First-principles data

RbCu₂BrCl₂ in P2₁/m
functional: r2SCAN+rVV10
electrons per atom (filled shells, Rb 4p): 6.0
band centre from the valence band top (filled shells, Rb 4p): -10.58 eV
electrons per atom (filled shells, Cu 3d): 9.8
band centre from the valence band top (filled shells, Cu 3d): -1.02 eV
electrons per atom (filled shells, Br 4p): 5.5
band centre from the valence band top (filled shells, Br 4p): -4.04 eV

Sr₃Pd₂Sn₉ in Immm
functional: r2SCAN
unscreened plasma energy of free electrons: 3.68 eV
least unscreened plasma energy over polarisations: 3.48 eV
lowest plasmon: 12.40 eV
plasmonic quality −ε1/ε2 at 633 nm: 0.28
sunlight absorbed by an opaque piece: 36 %
daylight through a 10 nm film: 21 %

Ba₂WMoO₈ in I-4
functional: r2SCAN
computed band gap: 4.62 eV

Ca2MnZn3Ge4 in P-4m2
functional: r2SCAN
quadrupole coupling size (Mn): 19.4 MHz
highest NQR line (Mn): 5.83 MHz

Mg5Rh6In in Immm
functional: r2SCAN
elastic constant (C11): 237 GPa
elastic constant (C12): 100 GPa
elastic constant (C13): 69.5 GPa
elastic constant (C22): 207 GPa
elastic constant (C23): 100 GPa
elastic constant (C33): 235 GPa

Sc₂Mg₂Rh in I4/mmm
functional: r2SCAN
formation energy: -0.45 eV/atom

Ba2Pd4GaGe3 in P-4m2
functional: r2SCAN
quadrupole coupling size (Ga): 3.15 MHz
highest NQR line (Ga): 1.57 MHz

alpha-quartz-type boron arsenate
functional: r2SCAN
bulk over shear modulus: 1.33
longitudinal sound speed: 6.61 km/s
transverse sound speed: 4.05 km/s
mean sound speed: 4.47 km/s
Debye temperature: 611 K
minimum lattice thermal conductivity: 1.7 W/(m K)